DFT results

At the DFT-r2SCAN level, a (110)-oriented Dy2Mo2O7 pyrochlore surface shows a surface formation energy of 1.4 J/m2.
At the DFT-r2SCAN level, Be3 Ga1 Ti2 in R-3m shows a crystal density of 4.41 g cm⁻³, an energy above the convex hull of competing phases of -1 meV/atom, a cohesive energy of the solid of 4.28 eV/atom and a N(E_F) of 0.17 per eV per atom.